Compound  Space group  Case  Functional  Atomic volume [Å³ per atom]
BaAg2TiSe4  I222, #23  -2% biaxial strain in the (001) plane  PBEsol  25.5
Cs2GeI6  Fm-3m, #225  -  r2SCAN  43.8